{"formula": "cobalt palladium nickel silicide CoPd2Ni5Si8", "sg": "Pm, no. 6", "xc": "LAK", "remark": "doubtful: it includes the strain energy of another functional's geometry", "enthalpy of formation [eV atom⁻¹]": -0.27}
{"formula": "intermetallic PtCuSn2", "sg": "Pnnm, no. 58", "case": "(010) face, 7.0 Å thin film", "xc": "DFT-PBEsol", "DOS near E_F (about ±0.2 eV) [states/eV per atom]": 0.517}